DFT results

PBEsol predicts that TiSiO4 (Cmmm) has an electron effective mass of 0.81 electron masses.